- HgSO4 (C2/c): DD-r2SCANH with spin-orbit coupling energy by which the lowest direct gap exceeds the band gap with the DD-r2SCANH functional 0.02 eV
- K$_2$Ni$_2$O$_6$Pt (R3, No. 146): r2SCAN meta-GGA E$_{form}$ -1.20 eV per atom
- CaS$_2$Sn (R$\bar{3}$m, No. 166): vdW-DF-cx average volume per atom 23.7 Å3/atom
- Li$_3$O$_4$Os (P2$_1$/c, No. 14): r2SCAN meta-GGA spin polarisation of the current along its most favourable direction 0.0 %, largest altermagnetic band splitting 0.00 eV, mean altermagnetic spin-splitting energy ⟨ΔE⟩ 0.000 eV, energy gain of the most stable altermagnetic configuration over the lowest non-altermagnetic one -3.6 meV per magnetic atom
- LiBeN (P21/c): HSE06 hybrid DFT E$_{form}$ -0.92 eV per atom
- AlAsSc$_4$ (I4mm, No. 107): r2SCAN meta-GGA computed band gap E$_g$ 0.00 eV
- AgBS$_3$Zn (C222$_1$, No. 20): r2SCANh average volume per atom 17.2 Å3/atom
- Cs$_2$F$_9$SbTl$_4$ (P1, No. 1): r2SCAN+rVV10 density 6.78 g/cm³, energy above the convex hull of competing phases 51 meV atom⁻¹, energy of cohesion 3.70 eV per atom